DFT results

formula & space group & system & method & remark & result \\
\hline
antipolar orthorhombic Pbca HfO$_{2}$ with a strontium cation fraction of 3.12% and a compensating oxygen-vacancy concentration of 1.56% of O sites & - & clamped to the polar phase's (111) plane at -3% biaxial strain, in its own lowest orientation, one quasi-random Hf31SrO63 cell & PBEsol & not checked against measurements & min(a$_{pc}$, b$_{pc}$, c$_{pc}$) 4.951 Å; intermediate edge length of the pseudocubic cell 5.025 Å; longest edge of the pseudocubic cell 5.172 Å \\
gaseous AlH3(AsH3) & - & name: (arsine)trihydridoaluminium & CCSD(T)//ωB97X-D3(BJ) & not checked against measurements & ionisation energy (vertical) 10.41 eV; adiabatic ionisation potential (AIP) 9.17 eV; adiabatic electron affinity EA_ad (anion fragments into a weakly bound complex) 0.59 eV; VDE (anion optimizes to a loose complex of fragments) 2.80 eV \\
a free-standing (101) film of 8 cation layers cut from polar orthorhombic (Pca21) ZrO2 & - & polar axis c, 1×2 cell, with 3 × (F⁻ added on the positive face and O replaced by F on the negative face) per 74 Å² cell & r2SCAN on r2SCAN+rVV10 geometries & not checked against measurements & bulk energy of the parent phase with respect to monoclinic P21/c bulk 50.0 meV per cation; vacuum level of the positively polarized surface relative to the negatively polarized surface 1.19 eV \\
monoclinic ScAl$_{7}$N$_{8}$ & Cm, #8 & substitutional Mo on the Al site (Mo$_\text{Al}$), an ordered alloy, on the 2a site with 4 N neighbours at a mean 1.91 Å & r2SCAN with HSE06 band edges & less sure for a partly filled d or f shell; the host's gap may be too narrow & E(+2/+1) - E$_{VBM}$ 2.06 eV; E$_{CBM}$ - E(+2/+1) 3.29 eV; E(+1/0) - E$_{VBM}$ 3.59 eV; E$_{CBM}$ - E(+1/0) 1.76 eV; E(0/−1) - E$_{VBM}$ 4.07 eV; E$_{CBM}$ - E(0/−1) 1.28 eV \\
a-HfO$_{2}$ (6.7 OH/nm²) with 6.7 HCl/nm² adsorbed & - & removal of one surface atom as HfCl4(g), 1.20 nm² cell & rev-vdW-DF2//r2SCAN+rVV10 & not checked against measurements; a rebuilt layer, which a real surface needn't reach; an upper bound; one patch of a glass that a learned potential made & removal energy at the easiest site found, with any ligands taken from the surface 2.59 eV \\
tetragonal MoSi$_{2}$ & I4/mmm, #139 & unsupported (101) film with a thickness of 0.59 nm, made, 6 atomic layers, both faces Si-terminated and cut 0.99 Å above the next Mo layer, with 7.4 O atoms/nm² adsorbed in an ordered layer on the top face & r2SCAN & - & DOS at E$_{F}$ per conductor atom 0.718 states/(eV atom) \\
amorphous In-Ga-Zn-O (In:Ga:Zn = 5:1:6) & - & Zn atom (bonded to 4 O; 3.26 Å from the defect) at an O vacancy (charge +2; the missing O was bonded to 2 In and 1 Ga; nearest metals In at 2.2 Å, Ga at 2.5 Å, Zn at 3.2 Å, Zn at 3.3 Å and In at 3.3 Å) & r2SCAN & not checked against measurements; a learned potential made the glass; includes a lasting rearrangement of the glass; without the cell's charged background, about 0.2 eV higher per unit of positive charge; with the core hole its sign may differ & initial-state contribution to the Zn 1s binding energy shift from the average over Zn atoms in the defect-free film -0.03 eV; initial-state Zn 1s core-level binding energy shift relative to the same atom in the defect-free structure -0.02 eV \\
cubic InAs & F-43m, #216 & interstitial-type Frank partial dislocation, Burgers vector 1/3⟨111⟩, line along ⟨110⟩, fault plane (111), lowest core structure found, dipole array with cores 22 Å apart & r2SCAN & not checked against measurements; the cell has little or no gap, so it may not be converged & smallest In-As bond distance at the As core of the dislocation 2.55 Å; maximum In–As bond length at the As core 2.97 Å; smallest As-As bond distance at the As core 2.39 Å; longest As–As bond length in the As dislocation core 2.46 Å \\
C adatom layer on CoSi(100) terminated by both Co and Si atoms & - & 1.17 nm² cell & rev-vdW-DF2 & the surface itself rearranges & work function of the adsorbate-covered surface at 6.8 per nm² 4.91 eV; average QTAIM (Bader) charge per adsorbate at 6.8 nm⁻² -1.56 e; work function of the adsorbate-covered surface at 8.5 per nm² 4.83 eV; average QTAIM (Bader) charge per adsorbate at 8.5 nm⁻² -1.61 e \\
isolated neutral Co–Ru atom pair & - & lowest electronic state found, relative to the separate atoms & scalar-relativistic CCSD(T) & not checked against measurements & pair potential V(r) at r = 0.3 Å 7668.1 eV; pair potential V(r) at r = 0.35 Å 5146.9 eV; pair potential V(r) at r = 0.4 Å 3573.6 eV; pair potential V(r) at r = 0.45 Å 2547.7 eV; pair potential V(r) at r = 0.5 Å 1868.5 eV; pair potential V(r) at r = 0.6 Å 1008.7 eV \\
isolated neutral Cr–Cr atom pair & - & lowest electronic state found & scalar-relativistic r2SCAN & - & HOMO energy at 0.2 Å -3.13 eV; HOMO energy at 0.25 Å -5.72 eV; HOMO energy at 0.3 Å -5.78 eV; HOMO energy at 0.35 Å -5.38 eV; HOMO energy at 0.4 Å -4.95 eV; HOMO energy at 0.45 Å -5.14 eV \\
rutile GeO$_{2}$ & P4$_{2}$/mnm, #136 & substitutional Sn on the Ge site (Sn$_\text{Ge}$), neutral, 1e20 defects/cm³ & r2SCAN + T-matrix and Boltzmann transport & this method missed its lab check & mean defect scattering rate of 1.5 THz phonons 0.18 ns⁻¹; mean defect scattering rate of 2 THz phonons 0.60 ns⁻¹; mean defect scattering rate of 3 THz phonons 5.8 ns⁻¹; mean defect scattering rate of 4 THz phonons 73 ns⁻¹; mean defect scattering rate of 6 THz phonons 40 ns⁻¹; mean defect scattering rate of 8 THz phonons 39 ns⁻¹ \\
Ta(CH$_{3}$)$_{3}$Cl$_{2}$* → Ta(CH$_{3}$)$_{2}$Cl$_{2}$* + CH$_{3}$* on the N-terminated ε-TaN(10-11) surface & - & - & RPBE//rev-vdW-DF2 & it probably has a faster way to split; further bonds break past the saddle; the top lies below the separated reactants or products & E$_{TS}$ − E$_{IS}$, with the adsorbed reactant as initial state -0.04 eV; transition-state energy relative to the gas-phase reactant -1.58 eV \\
amorphous In-Ga-Zn-O (In:Ga:Zn = 1:3:6) & - & O vacancy (charge +1; the missing O was bonded to 2 Ga and 1 Zn; nearest metals Ga at 1.7 Å, Ga at 1.8 Å, Zn at 2.6 Å, Zn at 3.2 Å and Ga at 3.3 Å) & LAK on r2SCAN geometries & not checked against measurements; a learned potential made the glass; this form is never the stable one in HSE06 & square root of the second central moment of the full EPR spectrum due to In, Ga and H hyperfine interactions 42.8 mT; overall ESR hyperfine broadening from In, Ga and H nuclei (standard deviation σ, single dominant nucleus excluded) 27.3 mT; normalized participation ratio of the spin density (~150-atom cell) 0.059 \\
Ga$_{2}$O$_{3}$ (amorphous) & - & O atom (neighbours Ga at 1.94 Å (which has 5 O), Ga at 2.01 Å (5 O), Ga at 2.04 Å (6 O), Ga at 2.04 Å (5 O)), defect-free, quenched sample 4, 1 eV broadening, energy scale calibrated to ZnO's measured peak & r2SCAN with a full core hole & not checked against measurements; a learned potential made the glass & peak absorption cross section at the oxygen K edge (1st peak out of 2) 1.24 Mb; O K-edge XAS peak cross-section (peak 2 of 2) 1.27 Mb \\
dissociative electron capture by RuH yielding Ru⁻ + H in the gas phase & - & - & r2SCAN-D4//ωB97X-D3(BJ) & not checked against measurements; an atom's spin-orbit lowering may be too small & reaction threshold energy from thermochemistry at 0 K 1.86 eV \\